Simulation summary

According to HSE, Be-site Cu (Cu(Be)) in BeP2Si [#122] (1 out of 16) has a calculated widest band gap in the vicinity of the Fermi level of 1.647 eV and a calculated energy separation between the highest filled and lowest empty states of 0.000 eV.
According to HSE, CSnV2 MAX phase [#194] has a density of states N(E) averaged over approximately EF ± 0.2 eV of 0.437 states/eV per atom.
According to HSE, Cu substituting for Pd (5-fold site) in La2Pd3InSi4 [P-4m2] (1 in 12) has a density of states N(E) averaged over approximately EF ± 0.4 eV of 0.255 states/eV per atom.
At the BEEF-vdW level, the (10-10) surface of TaNiGa [P-62m] (21.7 Å film) shows a density of states N(E) averaged over approximately EF ± 0.2 eV of 0.660 states/eV per atom.
According to r²SCAN, FH4MnO5P [#2] has a maximum site-projected spin moment of 4.428 μ_B.
At the r2SCAN+SOC level, an ultrathin sheet of Mo3S5Te [#8] (1 monolayer) (remark: doubtful) shows an ionization potential of 5.4 eV.
At the MACE-MPA-0+D3(BJ) (machine-learned potential) level, ordered In0.25Ga0.75P0.75Sb0.25 [#6] shows an atomic volume of 24 Å^3/atom.
At the GGA-PBEsol level, the (101) surface of Mg2NbPd3 [P4/mmm] (8.5 Å film) shows a density of states N(E) averaged over approximately EF ± 0.2 eV of 0.614 states/eV per atom.
According to optB88-vdW, O-site B (B(O)) in AlLa2OSr [#10] (1 out of 6) has a density of states N(E) averaged over approximately EF ± 0.4 eV of 0.670 states/eV per atom.
At the r²SCAN level, a neutral Pb antisite on the Te site (Pb(Te)) (next to 1 Mg, 2 Pb and 3 Sn) in MgPbSn2Te4 [#10] (32-atom supercell) shows a mean radial displacement of the defect's first coordination shell (positive outward) of -0.054 Å and a largest displacement magnitude among host-lattice atoms of 0.318 Å.
At the r2SCAN+rVV10 level, the (11-20) surface of Ru2Co [P-6m2] (7.9 Å film) shows a work function Φ of 4.4 eV.
At the r²SCAN level, a neutral Ge-on-Ta antisite in Ta4VGe3 [C2/c] (32-atom cell) shows a mean radial displacement of the defect's first coordination shell (positive outward) of 0.018 Å and a largest displacement magnitude among host-lattice atoms of 0.153 Å.
According to GGA-PBEsol, B-site C (C(B)) in B2BaO6Sc [#148] (1 out of 8) has a density of states N(E) averaged over approximately EF ± 0.4 eV of 0.420 states/eV per atom.
According to GGA-PBEsol, AgBiCuO4 [#74] has a density of states N(E) averaged over approximately EF ± 0.4 eV of 0.373 states/eV per atom, a spin polarisation in the vicinity of the Fermi level of 14.46 % and a maximum site-projected spin moment of 0.403 μ_B.
According to HSE, AsBa2GaP [#59] (remark: doubtful: it includes the strain energy of another functional's geometry) has an E_form of -1.0 eV atom⁻¹.
According to optPBE-vdW, a (001)-oriented surface of Mo8TaW2 [#12] (5.9 Å thick film) has a work function Φ of 4.1 eV.
At the r²SCAN level, vanadium-site Fe (Fe(V)) in N3Ti5V [#65] (1 out of 4) (remark: doubtful: the cells may be in different spin or electronic states, so their differences needn't come from the stated change) shows a density of states N(E) averaged over approximately EF ± 0.4 eV of 0.485 states/eV per atom and a net spin magnetization integrated over the cell of 4.852 μ_B.
At the GGA-PBEsol level, Zr-site Ta (Ta(Zr)) in HgZr [#123] (1 out of 16) shows a substitution energy of 1.2 eV.
At the r²SCAN level, N3TaV2 [#155] shows a density of states N(E) averaged over approximately EF ± 0.4 eV of 0.137 states/eV per atom, a G_VRH of 254.0 GPa, an E_Hill of 613.8 GPa, a TaN–VN mixing energy (P-6m2 endmembers as reference) of 19.53 meV atom⁻¹, a Poisson's ratio (Hill) of 0.208 and a polycrystalline P-wave velocity of 8.459 km/s.
According to HSE, a slab cut parallel to the (10-10) plane of GeHf6Sn2 (thickness ≈ 13 Å, indices referred to the ordered cell, In substituted for the outermost Sn) has a calculated band-gap energy of 0.0 eV.
According to r²SCAN, a neutral Ca antisite on the Mg site (Ca(Mg)) in CaInMg [#62] (24-atom supercell) has a density of states N(E) averaged over approximately EF ± 0.4 eV of 0.602 states/eV per atom.
At the GGA-PBEsol level, ordered Ta0.25Nb0.75Au2 [#71] shows an atomic volume of 17 Å^3/atom.
According to GGA-PBEsol, Te-site Br (Br(Te)) in ordered CsNa0.5Li0.5Te [#115] (1 out of 8) has a calculated widest band gap in the vicinity of the Fermi level of 1.966 eV and a calculated energy separation between the highest filled and lowest empty states of 0.000 eV.
According to GGA-PBEsol, Cr-site Sb (Sb(Cr)) (site 2 of 2) in Cl3CrRb [#15] (1 out of 8) (remark: not the ground state) has a calculated widest band gap in the vicinity of the Fermi level of 0.300 eV and a calculated energy separation between the highest filled and lowest empty states of 0.300 eV.